formula & space group & case & functional & index of refraction of the film at 450 nm & k_film(450 nm) \\
\hline
orthorhombic Sr₃Ni₂O₅ & Immm, #71 & gap: HSE06, wavelength: 450, period: 181, width: 54, height: 272 & r²SCAN, with independent particles & 2.05 & 0.45 \\